{"compound": "tetragonal Hf-Ti-Cu compound HfTi3Cu2", "space_group": "P4mm, no. 99", "method": "HISS", "DOS within ~0.4 eV of EF [states/eV per atom]": 0.381}
{"compound": "orthorhombic La2Cu3Ge (lanthanum copper germanide)", "space_group": "Fmmm, no. 69", "system": "neutral copper vacancy (site 2 of 2), 36-atom cell", "method": "rev-vdW-DF2", "DOS within ~0.4 eV of EF [states/eV per atom]": 0.711}